Within r2SCAN, a Zn atom (bonded to 5 O; to 4 O without the defect; 3.18 Å from the defect) at an O vacancy (charge +2; the missing O was bonded to 2 Ga and 1 Zn; nearest metals Ga at 2.1 Å, Ga at 2.4 Å, Ga at 2.8 Å, Ga at 3.0 Å and Zn at 3.2 Å) in In-Ga-Zn oxide (amorphous, 1:4:1 metal atomic ratio) (remark: such values missed their lab check; a learned potential made the glass; the sign means little, as η is near 1) is found to have a C_Q (e²qQ/h) of ⁶⁷Zn of -30.5 MHz and an EFG asymmetry parameter η of 0.93.
The reaction Si-O + H2S → Si-SH + H-O of one molecule with one Si-O bond in BPSG with an atomic ratio B:P:Si = 3:2:14 (modeled as Si28B6P4O75) (lowest found in a search over such bonds) was studied in PBE0-D3(BJ) on r2SCAN+rVV10 geometries (remark: the same calculation in r2SCAN+rVV10 missed its lab check on reaction energies; the glass is a bond-switching model), where its overall reaction energy from the free gas molecule and guest-free glass to the product (negative if downhill) equals 0.02 eV.
C on B's site in Al7BN8 (Cm) (an ordered alloy) was studied in r2SCAN, where its Bader charge of the C atom in charge state -2 equals -0.12 e.
Within rev-vdW-DF2, chd adsorbed on Ir(111) precovered with 1.9 hfac per nm² (1.61 nm² cell, chd: 1,3-cyclohexadiene, hfac: hexafluoroacetylacetonate) is found to have an adsorbate net charge from Bader charge analysis of 0.10 e, an adsorption-induced work function shift Δφ of -0.49 eV and a highest harmonic vibrational frequency of the adsorbate of 3055 1/cm.